Calculated properties

Task: estimate the HISS result for Al substituting for In in Sc2InN3 in Pmmm (1 in 4).
Answer: theoretical max. energy gap near E_F 2.444 eV and theoretical highest occupied to lowest unoccupied eigenvalue gap 2.444 eV

Q: What does HSE06 give for a neutral In vacancy (site 4 of 5) in In5Ga3As8 in Pm (32-atom cell)?
A: The theoretical max. energy gap near E_F is 0.525 eV and the theoretical highest occupied to lowest unoccupied eigenvalue gap is 0.000 eV.

Task: estimate the HSE06+D3(BJ) result for a sheet of HfZrNbS6 in P312, trigonal (1 layer).
Answer: theoretical band gap 0.00 eV

Q: What does HSE06 give for Cd replacing In (Cd_{In}) (site 4 of 5) in Ag9In5 in P3m1, trigonal (6.67% Cd)?
A: The DOS near E_F (about ±0.4 eV) is 0.281 states/eV per atom.

Q: What does LDA give for Ca2HfPbO6(010) in P21/c, monoclinic (11.6 Å film)?
A: The electron affinity is 4.44 eV.

Q: What does PBEsol+U give for Fe2Si3Ge5As3P5 in P1, triclinic?
A: The harmonic mean of the directional hole effective masses is 0.343 mₑ and the median ħω of optical transitions is 3.486 eV.

Task: estimate the PET-OMat-S (machine-learned potential) result for a neutral Se-on-Te antisite in Hg3SSeTe in Imm2 (30-atom cell, from the pure elements).
Answer: formation energy -0.11 eV

Q: What does PBEsol give for MnTiVS4 in Cm, monoclinic?
A: The ΔH_f is -1.10 eV atom⁻¹.